Q: What does PBE give for neutral interstitial H (H_i) in TaMoC2 (P-6m2) (36 atoms per supercell)?
A: The electronic density of states near the Fermi level (within about 0.4 eV) is 0.460 states/eV per atom.